Relaxed structures from a DFT study of the gas-phase protolysis WBr5 + CH3CH(CH3)OH → W(CH3CH(CH3)O)Br4 + HBr

They can include metastable forms and fragments. Learned potentials proposed many of the starting structures.

A free molecule (4 Br, 3 C, 7 H, 1 O and 1 W atoms, doublet), relaxed in ωB97X-D3(BJ):
16
pbc="F F F"
W 2.017 0.895 -0.399
Br 3.617 -0.546 0.777
Br 0.677 2.467 -1.752
Br 3.046 2.798 0.663
Br 2.757 -0.091 -2.468
C -1.431 -0.406 1.546
H -1.22 0.357 2.308
H -0.995 -1.364 1.869
H -2.521 -0.527 1.464
C -0.872 0.007 0.199
H -1.266 0.989 -0.115
C -1.051 -1.014 -0.908
H -2.125 -1.188 -1.075
H -0.579 -1.97 -0.633
H -0.609 -0.651 -1.848
O 0.556 0.243 0.371

The reactants' complex (5 Br, 3 C, 8 H, 1 O and 1 W atoms, doublet), relaxed in ωB97X-D3(BJ):
18
pbc="F F F"
W 2.154 -1.149 -0.188
Br 1.928 0.126 -2.258
Br 4.394 -1.835 -0.324
Br 2.575 0.984 0.963
Br 1.21 -3.102 -1.317
Br 1.632 -2.156 2.004
C -1.768 0.562 -1.127
H -2.254 1.539 -1.275
H -1.344 0.232 -2.086
H -2.536 -0.162 -0.811
C -0.675 0.687 -0.082
H 0.105 1.377 -0.424
C -1.16 1.088 1.299
H -1.918 0.379 1.674
H -1.626 2.083 1.255
H -0.321 1.126 2.009
O 0.014 -0.604 0.016
H -0.41 -1.175 0.672
